Calculated properties

crystal, case, functional, remark, result
hydroxylated (1-102)-oriented α-Al2O3 slab with 4.1 singly coordinated and 4.1 bridging OH groups per nm², "C atom (bonded to H and 2 C) of intact adsorbed acetylacetone (enol), adsorbate coverage of 0.82 per nm²", r²SCAN on r²SCAN+rVV10 geometries, "at best metastable, as a reacted form is lower", "ground-state partial charge on C from Bader analysis 0.12 e; QTAIM charge of C in the presence of the core hole, including the hole's charge -1.25 e; Bader electrons gained by the adsorbate upon core-hole creation (overestimates the charge transfer) 0.12"
"amorphous SiO2 after drying, with 1.4 free OH/nm² and exposed, strained Si centers", "C atom (bonded to H, 2 C and Ru; one of 9 alike) of intact adsorbed (benzene)(1,3-cyclohexadiene)ruthenium, adsorbate coverage of 0.69 per nm²", r²SCAN on r²SCAN+rVV10 geometries, "one small patch, and a learned potential made the glass; the surface is metastable, as it has a lower form", "ground-state partial charge on C from Bader analysis -0.09 e; QTAIM charge of C in the presence of the core hole, including the hole's charge -1.23 e; Bader electrons gained by the adsorbate upon core-hole creation (overestimates the charge transfer) 0.10; max–min spread in initial-state C 1s chemical shifts among like atoms 1.08 eV"
bare (0001) face of beta-Si3N4, "C atom (bonded to 2 H, C and Ga; one of 2 alike) of intact adsorbed GaEt3, adsorbate coverage of 0.67 per nm²", r²SCAN on r²SCAN+rVV10 geometries, "the surface is metastable, as it has a lower form; partly dissociated, with a bond stretched by over 18%; at best metastable, as a reacted form is lower", "ground-state partial charge on C from Bader analysis -0.37 e; QTAIM charge of C in the presence of the core hole, including the hole's charge -1.19 e; Bader electrons gained by the adsorbate upon core-hole creation (overestimates the charge transfer) 0.20; max–min spread in initial-state C 1s chemical shifts among like atoms 0.27 eV"
bare (10-10) face of AlN, "C atom (bonded to O and W; C-O 1.21 Å, C-W 1.95 Å; one of 2 alike) of intact adsorbed W(CO)6, adsorbate coverage of 1.08 per nm²", r²SCAN on r²SCAN+rVV10 geometries, "at best metastable, as a reacted form is lower; a bond of the surface opens; less sure, as electrons probably drifted into a level that the hole pulls down", "QTAIM charge of C in the presence of the core hole, including the hole's charge 0.04 e; Bader electrons gained by the adsorbate upon core-hole creation (overestimates the charge transfer) 0.31"
"a-Si2N2O with 1.7 NH2/nm², 3.4 OH/nm² and 3.4 NH/nm²", "C atom (in C2HF3O2; bonded to 2 O and C, and to N of the surface) of reacted CF3COOH (inserted into a surface Si-N bond), adsorbate coverage of 0.85 per nm²", r²SCAN on r²SCAN+rVV10 geometries, "one small patch, and a learned potential made the glass; the surface is metastable, as it has a lower form; other products may be lower", "ground-state partial charge on C from Bader analysis 1.56 e; QTAIM charge of C in the presence of the core hole, including the hole's charge 0.38 e; Bader electrons gained by the adsorbate upon core-hole creation (overestimates the charge transfer) 0.76"
(111)-oriented TiN with O on every N site of the next growth layer and H attached to one of every three such O atoms, "C atom (in C2H6Al; bonded to 3 H and Al; C-Al 1.95 Å) of the adsorbed product of the step O-H* + AlMe3 → O-AlMe2* + CH4, adsorbate coverage of 1.08 per nm²", r²SCAN on r²SCAN+rVV10 geometries, an idealized termination; the product may have lower forms; the hole is probably overscreened in this small cell, "QTAIM charge of C in the presence of the core hole, including the hole's charge -1.35 e; Bader electrons gained by the adsorbate upon core-hole creation (overestimates the charge transfer) 0.18"
pristine (001) facet of m-HfO2, "C atom (bonded to 3 F and C; C-F 1.33 to 1.36 Å, C-C 1.51 Å) of intact adsorbed hexafluoroacetylacetone (enol), adsorbate coverage of 0.95 per nm²", r²SCAN on r²SCAN+rVV10 geometries, "the surface is metastable, as it has a lower form; at best metastable, as a reacted form is lower; a bond of the surface opens", "ground-state partial charge on C from Bader analysis 1.81 e; QTAIM charge of C in the presence of the core hole, including the hole's charge 0.84 e; Bader electrons gained by the adsorbate upon core-hole creation (overestimates the charge transfer) 0.16"
bare Cu(111), "C atom (bonded to 3 H and C) of intact adsorbed BuPO3H2, coverage 0.67 per nm²", r²SCAN on r²SCAN+rVV10 geometries, -, "ground-state partial charge on C from Bader analysis 0.00 e; QTAIM charge of C in the presence of the core hole, including the hole's charge -1.13 e; Bader electrons gained by the adsorbate upon core-hole creation (overestimates the charge transfer) 0.23"